Calculated properties

Compound & Symmetry & Case & Method & Result \\
\hline
AgCu2PSe4 & I-42m & temperature: 300, mass of: Ag, mass: 23.0 & Boltzmann equation in r2SCAN, with Ag's mass set to 23 & average phonon linewidth-to-frequency ratio at 300 K from the r2SCAN Boltzmann transport equation with the mass of one element modified 8.47 % \\
CrSiS3 & R-3 & temperature: 300, mass of: Cr, mass: 27.0 & Boltzmann equation in r2SCAN+rVV10, with Cr's mass set to 27 & average phonon linewidth-to-frequency ratio at 300 K from the r2SCAN Boltzmann transport equation with the mass of one element modified 0.45 %; wave-like tunneling fraction of the lattice thermal conductivity at 300 K from the Boltzmann transport equation in r2SCAN with the mass of one element altered 0.46 %; four-phonon scattering fraction for heat-carrying modes at 300 K from the Boltzmann transport equation with r2SCAN and an altered atomic mass for one element 3.4 %; Λ_50 at 300 K (phonon BTE, r2SCAN, mass of one element changed) 146.4 nm \\
CeHfTaO6 & P312 & temperature: 300, mass of: Ta, mass: 92.9 & Boltzmann equation in r2SCAN, with Ta's mass set to 92.9 & average phonon linewidth-to-frequency ratio at 300 K from the r2SCAN Boltzmann transport equation with the mass of one element modified 1.98 %; wave-like tunneling fraction of the lattice thermal conductivity at 300 K from the Boltzmann transport equation in r2SCAN with the mass of one element altered 4.59 %; four-phonon scattering fraction for heat-carrying modes at 300 K from the Boltzmann transport equation with r2SCAN and an altered atomic mass for one element 5.3 %; Λ_50 at 300 K (phonon BTE, r2SCAN, mass of one element changed) 24.8 nm \\
AgScV2Te4 & P2_1/m & temperature: 300, mass of: Sc, mass: 175.0 & Boltzmann equation in r2SCAN, with Sc's mass set to 175 & average phonon linewidth-to-frequency ratio at 300 K from the r2SCAN Boltzmann transport equation with the mass of one element modified 5.18 %; wave-like tunneling fraction of the lattice thermal conductivity at 300 K from the Boltzmann transport equation in r2SCAN with the mass of one element altered 22.13 %; four-phonon scattering fraction for heat-carrying modes at 300 K from the Boltzmann transport equation with r2SCAN and an altered atomic mass for one element 14.8 %; Λ_50 at 300 K (phonon BTE, r2SCAN, mass of one element changed) 19.8 nm \\